Calculated properties

compound; system; method; remark; result
zincblende GaAs; Al interstitial (Al_i); HSE06; the guest may have taken a host atom's site; nearest-neighbor Al-As distance (charge state +1) 2.41 Å
α-As2Te3; Al interstitial (Al_i); DD-RSH-CAM; this charge state isn't settled; "nearest-neighbor Al-As distance (charge state +3) 2.67 Å; nearest-neighbor Al-Te distance (charge state +1) 2.69 Å"